1. CuO (P42/mmc), +1.5% biaxial strain in the (001) plane: DFT-PBEsol density of states within about 0.2 eV of the Fermi level 0.553 states/eV per atom, mean Fermi velocity 3.004 10⁵ m/s
2. Zn₂ScAl₃O₈ (Cm): revPBE (remark: doubtful) hole mass (harmonic mean over directions) 2.847 m_e